Q: What does BEEF-vdW give for Ni2W3Ta [Fmm2]?
A: The average volume per atom is 15 Å3/atom.

Task: estimate the PBEsol result for NbP [Pnma].
Answer: average volume per atom 16 Å3/atom